DFT results

DFT (r2SCAN) run on Pca2₁ Hf₀.₅Zr₀.₅O₂ with Ga on 3.12% and P on 3.12% of the cation sites, cell and ions relaxed to zero stress, single Hf₁₅Zr₁₅GaPO₆₄ SQS cell, single-domain state, 1 along the long axis, 3 along P measured from the fluorite phase (remark: not checked against measurements) finished: elastic constant C44 = 80 GPa, elastic constant C55 = 65 GPa, elastic constant C66 = 103 GPa
hybrid DFT (HSE06) run on Pca2₁ ZrO₂ with Zn on 6.25% and W on 6.25% of the cation sites, cell and ions relaxed to zero stress, single Zr₂₈Zn₂W₂O₆₄ SQS cell, single-domain state, 1 along the long axis, 3 along P measured from the fluorite phase (remark: not checked against measurements) finished: elastic constant C44 = 76 GPa, elastic constant C55 = 55 GPa, elastic constant C66 = 88 GPa